Computed values

- reaction Ir(Me-amd)(CO)2* → Ir(CO)2* + Me-amd* on Ir(111) precovered with 7.4 Si per nm², 1.61 nm² cell, Me-amd: N,N'-dimethylacetamidinate: harmonic transition-state theory on RPBE//rev-vdW-DF2 (remark: the barrier may be far too high, as the path may not begin at the reactant's lowest pose; the path may rise further; only an estimate, as no saddle converged; may be too fast, as any rise to the separated fragments isn't counted) log10 of the reaction probability per gas-surface collision at 300 °C -5.1
- the reaction AlH3(N(CH3)3)* → AlH2(N(CH3)3)* + H* on Al/Ir-terminated IrAl(110) precovered with 15.6 Ir per nm², 1.02 nm² cell: harmonic transition-state theory on rev-vdW-DF2 (remark: this method missed its lab check on clean surfaces' barriers; may be too fast, as any rise to the separated fragments isn't counted) log10 of the reaction probability per gas-surface collision at 300 °C 0.0
- the reaction SiCl4* → SiCl3* + Cl* on Si-terminated Mo3Si(110) precovered with 3.0 CO per nm², 1.35 nm² cell: harmonic transition-state theory on optB88-vdW//rev-vdW-DF2 (remark: the same calculation in rev-vdW-DF2 missed its lab check on clean surfaces' barriers; any barrier to entering the layer is left out; DFT didn't follow the whole path; may be too fast, as any rise to the separated fragments isn't counted) log10 of the probability of reaction per impinging gas molecule at 300 °C, provided the layer does not block it -2.3
- the reaction H2* → 2 H* on Ni/Si-terminated NiSi(111) precovered with 1.9 (EtCp) per nm², 1.54 nm² cell: harmonic transition-state theory on r2SCAN+rVV10//rev-vdW-DF2 (remark: the same calculation in rev-vdW-DF2 missed its lab check on clean surfaces' barriers; any barrier to entering the layer is left out) log10 of the probability of reaction per impinging gas molecule at 300 °C, provided the layer does not block it -2.9
- the reaction RhCl(PF3)2* → Rh(PF3)2* + Cl* on Rh(211) precovered with 7.9 CH3 per nm², 1.78 nm² cell: harmonic transition-state theory on RPBE//rev-vdW-DF2 (remark: the barrier may be too high, as the path starts above the reactants' lowest state; the saddle has no imaginary mode on a rigid slab; the layer rearranges into a higher form than its reference, and a lower one may exist; the search may have missed a lower arrangement of the layer; may be too fast, as any rise to the separated fragments isn't counted) log10 of the probability of reaction per impinging gas molecule at 300 °C, provided the layer does not block it -35.6
- reaction Cu(P(CH3)3)(acac)* → Cu(P(CH3)3)* + acac* on Al-terminated θ-CuAl2(001) precovered with 15.9 Al per nm², 1.83 nm² cell, acac: acetylacetonate: harmonic transition-state theory on r2SCAN+rVV10//rev-vdW-DF2 (remark: the same calculation in rev-vdW-DF2 missed its lab check on clean surfaces' barriers; the saddle has no imaginary mode on a rigid slab; may be too fast, as any rise to the separated fragments isn't counted) log10 of the reaction probability per gas-surface collision at 300 °C 0.0
- the reaction CoH(PF3)4* → CoH(PF3)3* + PF3* on Si-terminated CoSi2(111) precovered with 16.1 Si per nm², 1.49 nm² cell: harmonic transition-state theory on RPBE//rev-vdW-DF2 (remark: the barrier may be too high, as the path starts above the reactants' lowest state; the saddle is mainly another motion than the bond's breaking; may be too fast, as any rise to the separated fragments isn't counted) log10 of the reaction probability per gas-surface collision at 300 °C -22.7
- (CH3)2NNH2* dissociation to CH3N(CH2)NH2* and H* on the Mo(110) surface at a Cp precoverage of 2.3 nm⁻², 1.75 nm² surface supercell: harmonic transition-state theory on rev-vdW-DF2 (remark: this method missed its lab check on clean surfaces' barriers; any barrier to entering the layer is left out; may be too fast, as any rise to the separated fragments isn't counted) log10 of the probability of reaction per impinging gas molecule at 300 °C, provided the layer does not block it 0.0
- the reaction Ru(hfac)2(CO)2* → Ru(CF3C(O)CC(CF3)O)(hfac)(CO)2* + H* on Ru(0001) precovered with 3.8 CO per nm², 1.59 nm² cell, hfac: hexafluoroacetylacetonate: harmonic transition-state theory on RPBE//rev-vdW-DF2 (remark: the barrier may be too high, as the path starts above the reactants' lowest state; any barrier to entering the layer is left out; may be too fast, as any rise to the separated fragments isn't counted) log10 of the probability of reaction per impinging gas molecule at 300 °C, provided the layer does not block it -41.7
- elementary step SiH2I2* → SiH2I* + I* on RuSi(110) (CsCl structure, Ru/Si termination) precovered with 12.3 F nm⁻², 0.97 nm² surface supercell: harmonic transition-state theory on optB88-vdW//rev-vdW-DF2 (remark: the same calculation in rev-vdW-DF2 missed its lab check on clean surfaces' barriers; the layer has a lower arrangement that the search missed; the surface itself rearranges; counts from the reactant's rearranged layer; the top may be too high, as its layer is in a higher form than the reactant's; may include a further rebuilding of the surface; only an estimate, as no saddle converged; further bonds break past the saddle) log10 of the probability of reaction per impinging gas molecule at 300 °C, provided the layer does not block it -12.6
- reaction Al(N(CH3)2)3* → Al(N(CH3)2)2* + N(CH3)2* on Al/Ni-terminated NiAl(110) precovered with 1.2 iPr-dad per nm², 1.64 nm² cell, iPr-dad: 1,4-diisopropyl-1,4-diazabutadiene: harmonic transition-state theory on r2SCAN+rVV10//rev-vdW-DF2 (remark: the same calculation in rev-vdW-DF2 missed its lab check on clean surfaces' barriers; any barrier to entering the layer is left out; may be too fast, as any rise to the separated fragments isn't counted) log10 of the probability of reaction per impinging gas molecule at 300 °C, provided the layer does not block it 0.0
- the reaction TaBr5* → TaBr4* + Br* on Al-terminated Al3Ta(110) precovered with 5.0 C2H5 per nm², 1.4 nm² cell: harmonic transition-state theory on RPBE//rev-vdW-DF2 (remark: the layer rearranges into a higher form than its reference, and a lower one may exist; may be too fast, as any rise to the separated fragments isn't counted) log10 of the probability of reaction per impinging gas molecule at 300 °C, provided the layer does not block it -18.9
- CH3CH(CH3)O ligand dissociation Ti(CH3CH(CH3)O)4* → Ti(CH3CH(CH3)O)3* + CH3CH(CH3)O* on the Si-terminated (111) surface of C54 TiSi2 at an I precoverage of 4.4 nm⁻², 1.82 nm² surface supercell: harmonic transition-state theory on r2SCAN+rVV10//rev-vdW-DF2 (remark: the same calculation in rev-vdW-DF2 missed its lab check on clean surfaces' barriers; the surface itself rearranges; the layer rearranges into a higher form than its reference, and a lower one may exist; any barrier to entering the layer is left out; only an estimate, as no saddle converged; may be too fast, as any rise to the separated fragments isn't counted) log10 of the probability of reaction per impinging gas molecule at 300 °C, provided the layer does not block it -10.2
- elementary step AlH(CH3)2* ⟶ AlH(CH3)* + CH3* on RuAl(100) (Al termination) precovered with 11.2 CO/nm², 1.07 nm² surface supercell: harmonic transition-state theory on r2SCAN+rVV10//rev-vdW-DF2 (remark: the same calculation in rev-vdW-DF2 missed its lab check on clean surfaces' barriers; the layer rearranges into a higher form than its reference, and a lower one may exist; the barrier may be too low, as DFT didn't follow the whole path) log10 of the probability of reaction per impinging gas molecule at 300 °C, provided the layer does not block it -17.5
- dissociation of adsorbed SiH3N(CH3)2 into adsorbed N(CH3)2 and SiH3 on the Si-terminated (112) surface of tetragonal WSi2 carrying 18.5 W atoms per nm², 1.24 nm² surface supercell: harmonic transition-state theory on RPBE//rev-vdW-DF2 (remark: the barrier may be too high, as the path starts above the reactants' lowest state; the layer is metastable; may be too fast, as any rise to the separated fragments isn't counted; further bonds break past the saddle) log10 of the reaction probability per gas-surface collision at 300 °C 0.0
- reaction SiH3CH3* → CH3* + SiH3* on Si-terminated tetragonal MoSi2(112) precovered with 6.5 CH3 per nm², 1.24 nm² surface supercell: harmonic transition-state theory on RPBE//rev-vdW-DF2 (remark: the layer has a lower arrangement that the search missed; the barrier may be far too high, as the path may not begin at the reactant's lowest pose; the surface itself rearranges; counts from the reactant's rearranged layer; the top may be too high, as its layer is in a higher form than the reactant's; may include a further rebuilding of the surface) log10 of the probability of reaction per impinging gas molecule at 300 °C, provided the layer does not block it -40.4
- the reaction HCl* → Cl* + H* on Si-terminated NbSi2(10-12) precovered with 13.7 F per nm², 1.53 nm² cell: harmonic transition-state theory on r2SCAN+rVV10//rev-vdW-DF2 (remark: the same calculation in rev-vdW-DF2 missed its lab check on clean surfaces' barriers; the surface itself rearranges; the layer rearranges into a higher form than its reference, and a lower one may exist; may include a further rebuilding of the surface; any barrier to entering the layer is left out) log10 of the probability of reaction per impinging gas molecule at 300 °C, provided the layer does not block it -3.3
- reaction CH4* → CH3* + H* on Al-terminated Al3Ti(110) precovered with 8.6 CH3 per nm², 1.4 nm² surface supercell: harmonic transition-state theory on r2SCAN+rVV10//rev-vdW-DF2 (remark: the same calculation in rev-vdW-DF2 missed its lab check on clean surfaces' barriers; the layer has a lower arrangement that the search missed; the surface itself rearranges; counts from the reactant's rearranged layer; the top may be too high, as its layer is in a higher form than the reactant's; the layer is metastable) log10 of the probability of reaction per impinging gas molecule at 300 °C, provided the layer does not block it -25.0